{"formula": "CH3N(C)CH2CHNC(ads) → CH3N(C)CH2CH(ads) + CN(ads) on mixed-terminated (Al/Co) CoAl(110)", "xc": "rev-vdW-DF2", "N-C bond length in the transition state (breaking bond) [Å]": 1.90, "imaginary frequency of the transition state (magnitude, rigid slab) [cm-1]": 357, "net Bader charge of the adsorbate at the transition state [e]": -1.79, "change in forward activation energy on including zero-point energy [eV]": -0.07}